argutite (GeO₂), (110) slab
functional: r²SCAN
E_vac − E_VBM: 8.15 eV

CsTi3Bi5 (P6/mmm)
functional: r²SCAN+rVV10
volumetric mass density: 8.07 g/cm³
ΔE vs. competing phases: -46 meV per atom
atomisation energy per atom: 3.53 eV per atom
total DOS at the Fermi energy: 0.51 per eV per atom

monoclinic niobium molybdenum cobalt silicide (NbMo₃Co₄Si₄) (C2), no spin
functional: r²SCAN
formation energy from the elements: -0.45 eV per atom

Ti2TaAu2N2 (P63/mmc)
functional: r²SCAN
net magnetization: 0.00 Bohr magnetons per atom

orthorhombic uranium hafnium carbide (UHf₃C₄) (Cmmm), (010) slab
functional: r²SCAN
remark: on the HfC side of (010), N next to Hf, H to C
E_ads(dissociated NH₃, adjacent fragments, r2SCAN): -0.93 eV

orthorhombic lithium radium bismuth telluride (LiRaBiTe₃) (Cmcm), neutral Ra-site vacancy (V_{Ra}), Ra-rich
functional: r²SCAN+rVV10
formation energy E_f: 5.97 eV

monoclinic bismuth gallium sulfide (BiGaS₃) (Pm)
functional: HSE06
calculated direct band gap: 2.91 eV
calculated band gap in the presence of spin-orbit coupling: 1.97 eV

tetragonal lanthanum copper iodide (LaCuI₄) (P4/nbm)
functional: r²SCAN
ε∞ (r2SCAN): 5.05

triclinic PbLa₆O₄(PO₄)₄(-211) (P-1), against: InP
functional: r²SCAN
remark: about 1.1 eV less on a face of like energy
ionisation potential from a semi-local functional: 6.67 eV
semi-local DFT electron affinity (EA): 1.80 eV

Ca3(PO4)2 (R-3m)
functional: an optimally tuned hybrid
calculated bandgap energy: 9.13 eV

trigonal Cd₆Te₅S (P31m)
functional: r²SCAN+rVV10
elastic shear modulus: 14 GPa
elastic modulus: 37 GPa

triclinic AuZn₁₆Ge₈Si₈As₃₁ (P1)
functional: r²SCANh
formation energy from the elements: -0.23 eV per atom

monoclinic Lu₂O₂(CO₃) (C2/c)
functional: r²SCAN
volumetric mass density: 7.99 g/cm³
ΔE vs. competing phases: -44 meV per atom
atomisation energy per atom: 6.85 eV per atom

ZrSiSe (I4/mmm)
functional: r²SCAN+rVV10
elastic shear modulus: 65 GPa
elastic modulus: 160 GPa

K2Ra2BaO4 (Cm)
functional: HSE06
calculated direct band gap: 2.65 eV
calculated band gap in the presence of spin-orbit coupling: 2.17 eV

orthorhombic nickel phosphide (NiP) (Cmc2₁), (710) slab, no spin
functional: r²SCAN
surface formation energy: 1.12 J/m2